an O vacancy holding two H in amorphous Ga-Zn oxide (Ga:Zn = 2:1), 8 sampled sites that can trap electrons, Fermi level at the conduction band minimum | DD-PBE0 (remark: a learned potential made the glass; not checked against measurements) | percentage of sites with q = 0 as the lowest-energy charge state 100 %
doubly H-occupied O vacancy in amorphous Ga2O3, n = 8 electron-trap sites, E_F = E_CBM | HISS (remark: a learned potential made the glass; not checked against measurements) | percentage of sites with q = 0 as the lowest-energy charge state 100 %